First-principles data

near-interface O vacancy with 2 N substituted for 2 O beside it, for amorphous Al2O3 on amorphous SiO2, 1.2 Å into the a-Al2O3 from interface 1 / HISS (remark: one site in one model; a nearby site is lower; a lower state of another sort isn't counted; includes a wider rearrangement of the stack; a lower structure may be missing; not checked against measurements) / passivation reaction energy (negative if exothermic) exchanging atoms with N2 molecules and O2 molecules (Fermi level at mid-gap of amorphous Al2O3): 7.08 eV
near-interface O vacancy with 2 N substituted for 2 O beside it, for amorphous SiO2 on amorphous InGaZnO4, 1.3 Å into the a-InGaZnO4 from interface 1 / HISS (remark: one site in one model; a lower structure may be missing; the defect moves or rebonds away from this site; an unsure charge correction; not checked against measurements) / passivation reaction energy (negative if exothermic) exchanging atoms with N2 molecules and O2 molecules (Fermi level at mid-gap of amorphous InGaZnO4): 7.57 eV